Computed values

formula, space group, case, method, surface energy σ [J/m2]
orthorhombic CdInAsS, Pca2_1, (110) face, r²SCAN, 0.46
tetragonal Y5Cd4Al, P4/mmm, (111) face, r²SCAN, 1.17
Ti3PdAl4, P4/mmm, (001) surface, r²SCAN, 2.06
LiSn2Te3, P-3m1, (01-11) surface, r2SCAN+rVV10, 0.42
rhombohedral ScHf3Co8, R3m, (10-14) face, r²SCAN, 2.49
rhombohedral Hf2ZrCo9, R-3m, (11-20) face, r²SCAN, 2.40
trigonal NiAuGe2, P-3m1, "(20-21) face, no spin", r²SCAN, 1.00
half-Heusler TaCoSn, F-43m, "(110) surface, no spin", r²SCAN, 2.42